Computed values

| crystal | space group | method | result |
|---|---|---|---|
| Cs3Mo4O4(PO4)3 | P1 | r²SCAN+U | formation energy from the elements -2.3 eV atom⁻¹ |
| scheelite VEuO4 | - | DFT (r2SCAN) | NV (300 K) 2.7e+20 cm⁻³; separation of the two highest valence bands in the VBM spin channel 0.00 eV; magnitude of the VBM offset between spin channels 0.16 eV |